With mBEEF, we obtain for tetragonal SrMg₃S₄ (No. 123) a heat of formation of -1.7 eV/atom. Calculations on TaNb2Au6In3 (Cmmm) with DFT-HSE06 yield a heat of formation of -0.1 eV/atom.